Compound & Symmetry & Theory & Formation energy [eV/atom] \\
\hline
Zn$_{4}$NiPt$_{5}$ & #123 & MACE-MPA-0 (machine-learned potential) & -0.47 \\